Calculated properties

Compound	Space group	Theory	Wavenumber of the most intense infrared band [1/cm]	Infrared intensity IIR of the strongest IR-active phonon [km/mol]	Total IR intensity [km/mol]	Highest LO frequency of the IR-active modes [1/cm]
NbTaMgO6	P2_12_12	DFT-r2SCAN	713	925	10380	911